First-principles data

| formula | case | functional | restoring force on the nitrogen atom at t = 5.74 fs [eV/Å] | restoring force on the nitrogen atom at t = 13.21 fs [eV/Å] | restoring force on the nitrogen atom at t = 25.07 fs [eV/Å] | restoring force on the nitrogen atom at t = 41.5 fs [eV/Å] | restoring force on the nitrogen atom at t = 61.15 fs [eV/Å] |
|---|---|---|---|---|---|---|---|
| initially bare Mo(110), then modified (added N: 1.2 per nm²) | recoil ejection of N from the surface, kick along the outward normal to the N atom, which has 4 N-Mo bonds to the surface and is outermost, 0.84 nm² cell at 0 K, one trajectory after a recoil of 6.955 eV | r2SCAN molecular dynamics | 5.46 | 4.43 | 1.38 | 0.50 | 0.20 |